Calculated properties

When a free-standing (001)-oriented anatase TiO2 film (I41/amd, 6 cation layers thick) (+2% in-plane biaxial strain, unpassivated) is calculated with LDA on r2SCAN+rVV10 geometries (remark: not checked against measurements; these methods wrongly put other TiO2 phases below rutile), the energy relative to the bulk rutile (P42/mnm) phase without strain is 432.4 meV per cation and the energy of the equally strained crystal that it was cut from relative to the bulk rutile (P42/mnm) phase without strain is 12.4 meV per cation.